Calculated properties

compound  space group  case  functional  result
Rh  Fm-3m, #225  adsorbed Cl* on the (111) facet, unreconstructed, with the B step (close-packed, with a triangular microfacet), on the vicinal (332) surface with terraces 12.3 Å wide, one Cl per 8.0 Å of step, with Cl at the step, bonded to 2 Rh of the step's edge  PBEsol  vertical distance above the unrelaxed step edge 1.59 angstrom; lateral distance from the unrelaxed step edge (positive towards the lower terrace) 0.81 angstrom; minimum Cl-Rh distance 2.31 angstrom
Co  Fm-3m  solute In on the (111) surface, unreconstructed, with the B step (close-packed, with a triangular microfacet), on the vicinal (332) surface with terraces 11.3 Å wide, one In per 7.3 Å of step, with In in place of a step-edge Co atom  PBEsol  vertical distance above the unrelaxed step edge 0.38 angstrom; lateral distance from the unrelaxed step edge (positive towards the lower terrace) 0.24 angstrom; minimum In-Co distance 2.58 angstrom